Ru2 cluster adsorbed on clean TiC(100), lowest-energy 3D or upright configuration by r²SCAN+rVV10 → shortest Ru-Ru distance within the cluster 2.24 Å, shortest distance to a surface C atom 2.02 Å, net Bader charge on the cluster 0.14 e, net Hirshfeld spin moment on the cluster 2.3 μB, adhesion energy against the free cluster frozen in this shape (positive if bound) 3.52 eV
amorphous indium gallium zinc oxide (In:Ga:Zn = 1:1:4 in atomic ratio) with interstitial hydrogen, site mean by HSE06 (relaxed in HSE06) (remark: a learned potential made the glass; not checked against measurements; in r2SCAN it would probably ionise first at some sites) → lowest single-hop barrier (charge -1, H moves among the metals) 0.72 eV